Computed values

| Compound | Space group | System | Functional | Remark | Result |
|---|---|---|---|---|---|
| a shorted capacitor of wurtzite Al0.86B0.14N (0001) between Nb-ended NbN(111) electrodes | - | 8 cation planes thick, ordered alloy with zigzag chains of the rarer cation, rock-salt NbN strained to fit the film, single domain, planes counted from the interface that the polarization points away from | r²SCAN+rVV10 | not checked against measurements; an electrode reconstructed; an interface reacted | average Bader charge of the cations in cation plane 7 2.36 e; average Bader charge of the cations in cation plane 8 1.87 e |
| HfSi₂ | Cmcm | C49-type, c < a < b, uniaxial tensile stress along [001], other stress components zero | RPBE | not checked against measurements; in r2SCAN an instability sets in before the peak | engineering tensile strain at peak stress 22.5 % |
| H migration (outward) at ZrSi₂(021) (Si termination) | - | b > a > c, H at 1.6 atoms nm⁻², initial state the most stable site ≤ 2.58 Å deep, final state the most stable surface site | rev-vdW-DF2 | not checked against measurements | overall barrier height excluding zero-point energy 0.01 eV; change in the energy barrier on including zero-point energy -0.01 eV; rate prefactor ν at 300 °C 8.3e+12 s⁻¹ |
| pre-reaction complex for the gas-phase abstraction reaction Zn(CH₃)₂ + O → Zn(CH₂)(CH₃) + OH | - | S = 1 | r²SCAN-D4//ωB97X-D3(BJ) | not checked against measurements; a structure keeps a stray imaginary mode | enthalpy at 298 K with respect to the infinitely separated reactants -105.2 kJ/mol |
| a-InGaZnO (In:Ga:Zn = 1:3:6) | - | O atom (bonded to 1 In, 1 Ga and 2 Zn; 3.46 Å from the defect) at an O vacancy with one H 4.0 Å away (charge -1; as H on metal; the missing O was bonded to 2 Ga and 2 Zn; the metals nearest to the vacant site are Ga at 1.3 Å, Zn at 1.8 Å, Zn at 2.0 Å, Zn at 3.1 Å and Ga at 3.6 Å) | DFT (r2SCAN) | not checked against measurements; a learned potential made the glass; metals trap two of the electrons, and in HSE06 such forms are almost never as stable as charge +1; includes a lasting rearrangement of the glass; without the cell's charged background, about 0.2 eV higher per unit of positive charge; with the core hole its sign may differ | initial-state O 1s core-level shift (CLS) from the mean O binding energy in the defect-free film 0.24 eV; initial-state contribution to the O 1s binding energy shift, referenced to the same atom with no defect present -0.08 eV |
| w-AlN | - | platinum substituting for aluminum, defect charge -1, total spin 1, approximate point group Cs | PBEsol on HSE06 geometries | - | total aluminum spin population 0.14 electrons; total nitrogen spin population 0.86 electrons; total platinum spin population 1.00 electrons |
| zircon-type ZrSiO₄ | - | calcium substituting for zirconium, chemical potentials referenced to the elemental phases | r²SCAN with HSE06 band edges | not checked against measurements | defect formation enthalpy with the Fermi energy at midgap 3.58 eV; stable charge state q at midgap EF -2 e |
| reconstructed OH-terminated amorphous InGaZnO₄ surface with 0.9 HF/nm² added | - | recoil ejection of F from the surface, one trajectory with 5.699 eV imparted along the outward normal to F lying 0.22 Å below the uppermost atom and held to the surface by 1 F-Ga bond, 1.16 nm² surface cell at 0 K | r²SCAN molecular dynamics | the fragment may still share charge with the slab where its flight was stopped; a learned potential made the glass | maximum force opposing ejection of the F atom 2.37 eV/Å; vertical rise Δz of F at maximum force 0.63 Å; trajectory angle to the surface normal upon detachment of the fluorine 7 deg; parallel kinetic energy E∥ of F on clearing the surface 0.02 eV; total kinetic energy of the slab atoms at the moment the F comes clear 0.35 eV; maximum substrate atom displacement at the moment of F escape 0.80 Å |
| aqueous cleavage of the Si-O bond of SiF-O at a bridgehead of the cage Si(OSiH2O)3SiH (a cluster model of SiO2) by HF2⁻ | - | associative pathway, 3 additional explicit waters, etchant concentration 1 mol/L | r²SCAN-D4/SMD//B3LYP-D4 | this method missed its lab check | Gibbs free energy barrier at 25 °C (largest rise from the reactants or any preceding minimum) 43.5 kJ/mol; log10 of the reaction rate per bond in 1/s from the Eyring equation at 25 °C with 1 M etchant 5.2 |
| a-InGaZnO (In:Ga:Zn = 3:1:1) | - | O atom (neighbours Ga at 1.85 Å (which has 3 O), In at 2.15 Å (5 O), In at 2.32 Å (5 O), In at 2.34 Å (5 O); 2.86 Å from the defect) at an O vacancy holding one H (charge 0; as H on metal; the missing O was bonded to 2 In and 2 Zn; nearest metals Zn at 1.8 Å, In at 2.1 Å, Zn at 2.5 Å, In at 2.5 Å and Zn at 3.7 Å) | LAK on r²SCAN geometries | not checked against measurements; a learned potential made the glass; it may ionize in a larger cell; this form is never the stable one in HSE06 | ¹⁷O isotropic hfcc -63.9 MHz; smallest-magnitude principal component of the oxygen-17 hyperfine interaction -55.1 MHz; principal value of A(¹⁷O) with the second-largest magnitude -55.3 MHz; ¹⁷O hyperfine principal value (largest in magnitude) -81.3 MHz |
| zinc-blende SiC | - | manganese substituting for silicon, 3C polytype, charge +1, spin 1, about Td symmetry, nucleus: Si with 4 C at 1.88 to 1.91 Å, 3.1 Å from the atom with the most spin, mean of 12 alike | PBEsol on HSE06 geometries | may be spin-contaminated | atomic spin population (Voronoi partitioning) 0.012 electrons |
| antipolar o-ZrO₂ (001) film (Pbca, freestanding, 6 cation layers thick) | - | 10.1 × 5.3 × 5.1 Å cell setting, bare surfaces, 2 Zr replaced by Gd in the topmost cation layer and 1 O removed from the slab per 53 Å² cell | PBEsol on r²SCAN+rVV10 geometries | not checked against measurements; includes a lasting rearrangement of the host | dissolution energy of bixbyite Gd₂O₃ with displaced host cations forming monoclinic ZrO₂ -0.310 eV per Gd; change in vacuum-level offset upon doping (face nearer the dopants minus far face) -0.07 eV |